Compound  System  Theory  Remark  Result
bilayer of α-In2Se3-type In2S3 (fourfold side up) on α-In2Se3-type In2S3 (fourfold side down) in AbBcA AcBbA stacking  registry given bottom first, anions in caps  HSE06-D3(BJ) on r2SCAN+rVV10 geometries  not checked against measurements; a layer's own planes slip at some shifts, so it may keep its form only by symmetry; sensitive to the layer spacing, which this method didn't relax  energy relative to AbBcA BaCcB stacking 140.13 meV per unit cell
bilayer of α-In2Se3-type Ga2S3 (fourfold side up) on α-In2Se3-type Ga2S3 (fourfold side down) midway between AbBcA BaCcB and AbBcA CbAaC stacking  registry given bottom first, anions in caps  rev-vdW-DF2  not checked against measurements; sensitive to the choice of valence shells  energy relative to AbBcA BaCcB stacking 15.69 meV per unit cell; interlayer spacing between the facing atomic planes 3.191 Å
a bilayer of α-In2Se3 (fourfold side up) on α-In2Se3 (fourfold side down) midway between AbBcA BaCcB and AbBcA CbAaC stacking  at -1% biaxial strain, sites lettered from the bottom, anions in capitals  LDA  not checked against measurements; a layer's own planes slip at some shifts, so it may keep its form only by symmetry  energy relative to AbBcA BaCcB stacking 23.21 meV per unit cell; interlayer spacing between the facing atomic planes 2.964 Å